Calculated properties

[DFT (PBEsol)] Cd2PtAg (space group P4/mmm): resistivity ρ at 300 K = 5.2 uOhm cm
[r2SCAN meta-GGA] Zr2WTa3 (space group R-3m): resistivity ρ at 300 K = 63.3 uOhm cm